Calculated properties

We ran AMSET without the carriers' screening of phonons (r2SCAN's bands fitted to HSE06's, with spin-orbit coupling) on K2PtSe2 (#71) and found that its relative contribution of polar optical phonons to hole scattering in the pure crystal at 600 K is 95 %, its thermoelectric power factor (PF) anisotropy ratio, best/worst axis, with hole doping optimized for the best axis (AMSET, T = 600 K) is 41.2, its p-type PF_max (AMSET, best axis, 600 K) is 29.0 μW/(cm K²), its p-type conductivity at p = 10¹⁹ cm⁻³ and 600 K (AMSET) is 3 S/cm and its AMSET-calculated mobility at 600 K for a hole concentration of 10¹⁹ cm⁻³ is 2 cm²/(V s).
When Sc2PbS (R3m) is calculated with r²SCAN (remark: without scattering by electrons; metallic, and in good metals electrons carry most of the heat; the lattice part leaves out scattering by electrons, so may be too high), the κ_ph,a (300 K, r2SCAN BTE) is 4.49 W/(m K), the BTE-calculated b-direction phonon thermal conductivity κ_ph at 300 K in r2SCAN is 4.49 W/(m K), the phonon thermal conductivity along the c axis at 300 K from r2SCAN Boltzmann transport calculations is 3.30 W/(m K), the Tr(κ_L)/3 of the isotopically pure material at 300 K (BTE, r2SCAN functional) is 4.11 W/(m K) and the lattice thermal conductivity along the most conductive direction at 300 K (BTE, r2SCAN) is 4.49 W/(m K).
When ZnGa2SiAs4 (#82) is calculated with at 0 K, r2SCAN, the max. clamped EO coefficient r_ij is 2.41 pm/V, the maximum ratio of clamped n³r to the dielectric constant in the field direction is 7.01 pm/V and the clamped n³r along the optimal direction is 93.0 pm/V.
We ran r²SCAN on LaCuSi (P63/mmc) and found that its room-temperature resistivity is 49.1 μΩ cm.